DFT results

At the ωB97X-D3(BJ) level, gaseous ZrEt4⁻ (doublet, anion of: tetraethylzirconium) shows a center–ligand internuclear distance R(Zr–C) of 2.308 Å, a smallest C–Zr–C bond angle of 97 ° and a maximum C-Zr-C angle of 132 °. According to r²SCAN with HSE06 band edges, Pd on Si's site in 4H-SiC (P63mc) (on the 2b site with 4 C neighbours at a mean 1.89 Å) (remark: less sure for a partly filled d or f shell; the host's gap may be too narrow) has an E(+2/+1) - E_VBM of 0.62 eV, an E_CBM - E(+2/+1) of 2.51 eV, an E(+1/0) - E_VBM of 1.17 eV, an E_CBM - E(+1/0) of 1.96 eV, an E(0/-1) - E_VBM of 1.70 eV and an E_CBM - E(0/-1) of 1.44 eV. According to ωB97M-V//PBE0-D3(BJ), the gas-phase reaction SiH2Me2 + H2O → SiH2Me(OH) + CH4 has a ΔH_298K for the reaction of -93.8 kJ/mol, a reaction Gibbs energy, Δ_rG, at T = 298 K and p = 1 bar of -93 kJ/mol, a reaction Gibbs energy, Δ_rG, at T = 500 K and p = 1 bar of -92 kJ/mol and a reaction Gibbs energy, Δ_rG, at T = 700 K and p = 1 bar of -90 kJ/mol. At the optB88-vdW//rev-vdW-DF2 level, the reaction RuCl2(CO)3(g) + 2/3 SiH3CH3(g) → Ru(s) + 2/3 SiCl3CH3(g) + 3 CO(g) + H2(g) (remark: this method missed its lab check, putting depositions too far uphill) shows an E_elec(products) − E_elec(reactants) of 0.49 eV, a ΔG_rxn (200 °C, each gas at 1 bar) of -1.54 eV, a ΔG_rxn (300 °C, each gas at 1 bar) of -1.91 eV and a ΔG_rxn (400 °C, each gas at 1 bar) of -2.29 eV. According to r²SCAN+rVV10//rev-vdW-DF2, the reaction CH3NH2* → CH2NH2* + H* on Si-terminated NbSi2(10-12) (remark: the same calculation in rev-vdW-DF2 missed its lab check; the surface itself rearranges) has an activation energy from the adsorbed reactant of 1.52 eV. At the PBEsol ΔSCF on r²SCAN+rVV10 geometries level, a C atom (bonded to 3 H and O; one of 4 alike) of intact adsorbed Sn(OMe)4 on α-cristobalite SiO2(101) with 4.9 single silanols per nm² (coverage 0.61 per nm²) (remark: not checked against measurements) shows a core-level C 1s binding-energy shift (relative to C bonded to 3 H and O in gaseous Sn(OMe)4) of -0.55 eV. At the r²SCAN+rVV10 + SOC level, free-standing 1T-HfS2 monolayer with Re at the Hf site (remark: such values missed their lab check) shows an E(0/-1) - E_VBM of 1.43 eV, an E_CBM - E(0/-1) of 0.13 eV, an absolute (0/-1) transition level (vacuum level = 0) of -5.21 eV, an E(-1/-2) - E_VBM of 1.90 eV, an E_CBM - E(-1/-2) of -0.34 eV and an absolute (-1/-2) transition level (vacuum level = 0) of -4.74 eV. At the r²SCAN + a Boltzmann size-effect model level, Al6Re (Cmcm) ((101) top surface, current along [010], single crystal with fully diffuse surfaces) (remark: not checked against measurements; its bulk resistivity comes from a calculation that missed its lab check) shows a thin-film resistivity at 295 K and 5 nm thickness of 62.2 μΩ·cm, a thin-film resistivity at 295 K and 10 nm thickness of 51.0 μΩ·cm and a thin-film resistivity at 295 K and 20 nm thickness of 45.2 μΩ·cm. According to r²SCAN, a Zn atom (bonded to 4 O; 3.60 Å from the defect) at an O vacancy (charge +2; the missing O was bonded to 2 Ga and 1 Zn; nearest metals Zn at 2.6 Å, Ga at 3.0 Å, Zn at 3.1 Å, Ga at 3.1 Å and In at 3.1 Å) in a-In–Ga–Zn–O with cation ratio In:Ga:Zn = 1:1:4 (remark: such values missed their lab check; a learned potential made the glass; includes a lasting rearrangement of the glass) has a ⁶⁷Zn quadrupolar coupling constant C_Q of 13.4 MHz and a η (EFG) of 0.88. According to RPBE, diffusion of the Mo self-interstitial along the (114)[1-10] symmetric tilt grain boundary in C11b MoSi2 (remark: not checked against measurements; a path might leave an antisite behind; may depend on the cell's width) has a migration barrier along [22-1] of 2.35 eV, a migration barrier along the easiest direction, referenced to bulk of 0.97 eV and a migration barrier in the easiest direction minus the bulk's, plus the segregation energy of -4.37 eV. At the HSE06-D3(BJ)//r²SCAN+rVV10 level, the reaction O-[C3H9Si]* + MoCl5 → O-MoCl4* + [C3H9Si]Cl at a full inhibitor layer of (dimethylamino)trimethylsilane (bound by SiMe3(NMe2) + H* → SiC3H9* + C2H7N; 3.4 per nm²), less one molecule per cell, on amorphous TiO2 with 4.1 OH per 100 Å² of surface (slab cell with a surface area of 1.46 nm²) (remark: not checked against measurements; one patch of a glass that a learned potential made) shows a reaction energy from the separated reactants to the adsorbed products of -1.42 eV. At the PBEsol level, S substituting for Co at the coincidence interface of B20 CoSi(001) with Ru(0001) (solute coverage 1 atom per 0.96 nm², 5:15 coincidence cell, 11.6° rotation, Ru strained 2.5% and -1.4%) (remark: not checked against measurements; an idealized interface, with no sites tried inside the Ru; the interface was relaxed in a higher electronic state; the solute relaxes over 1 Å off that site) shows a solute binding energy at the most stable site relative to a substitutional site in bulk CoSi, negative if bound of -3.51 eV. At the HSE06 level, a tantalum atom occupying an aluminum lattice site in ordered Ga0.125Al0.875N (Cm) (ordered alloy, Wyckoff position 4b, coordinated by 4 N at an average distance of 1.89 Å) (remark: spin-orbit coupling matters here, and is left out; less sure for a partly filled d or f shell; a charge may not be stable; the host's gap may be too narrow) shows an E(0/-1) - E_VBM of 5.19 eV and an E_CBM - E(0/-1) of 0.04 eV. According to r²SCAN, slip by 1/6[11-2] on (111) in aluminium arsenide (F-43m) (glide set, ε_∥ = −2% (biaxial, in the slip plane, tension positive)) (remark: not checked against measurements) has an unstable stacking fault energy γ_usf with relaxation only normal to the slip plane of 1450 mJ/m², a position of the unstable stacking fault as a fraction of the slip vector (normal relaxation only) of 0.5, an ideal shear strength (atoms relaxed only normal to the slip plane) of 20.79 GPa and a generalized stacking fault energy (GSFE) at the end of the slip path, relaxed only normal to the fault plane of 16.9 mJ/m². At the LC-ωPBE-D3(BJ)/SMD//B3LYP-D4 level, the aqueous cleavage of the Si-N bond of Si(OH)3-NH2 (a cluster model of silicon nitride) by NH2O⁻ (3 further explicit waters, etchant at 1 mol/L, associative path) (remark: this method missed its lab check; ωB97M-V's Si-N barriers are far below those from measured etch rates) shows an activation free energy at 25 °C (largest rise from the reactants or any earlier minimum) of 42.8 kJ/mol and a base-10 logarithm of the per-bond Eyring rate in s⁻¹ at 25 °C and an etchant concentration of 1 mol L⁻¹ of 5.3. According to HSE06, Ti on Mo's site in free-standing monolayer 2H-MoS2 has a preferred charge state when the Fermi level lies at the middle of the band gap of -1 e, an upper end of the range of stable charges of 0.00 e and a lower end of the range of stable charges of -2 e.